Computed values

With r²SCAN, we obtain for Ce₅Li₅Si₄N₁₂ (space group P-4b2) a per-atom electron population of the occupied N(2p) states of 4.3 and a barycentre of the filled part of the N 2p band referenced to the valence band edge Ev of -4.27 eV.